With optB88-vdW//rev-vdW-DF2, we obtain for the reaction Mo((CH3)3CN)2(N(CH3)2)2* → Mo((CH3)3CN)(N(CH3)2)2* + (CH3)3CN* on Mo/N-terminated β-Mo2N(001) (remark: this method puts whole depositions too far uphill) a reaction energy E_rxn, non-interacting separate adsorbates of -0.04 eV. Calculations on the reaction Al(N(CH3)2)2(Cp)* → Al(N(CH3)2)(Cp)* + N(CH3)2* on Al-terminated RuAl(100) with rev-vdW-DF2 (remark: this method puts whole depositions too far uphill) yield a reaction energy E_rxn, non-interacting separate adsorbates of 0.59 eV.